{"formula": "NiBr2", "case": "sheet, two layers, turned 180°, Br over Br", "xc": "PBE", "largest spin moment on one atom [μB]": 1.406}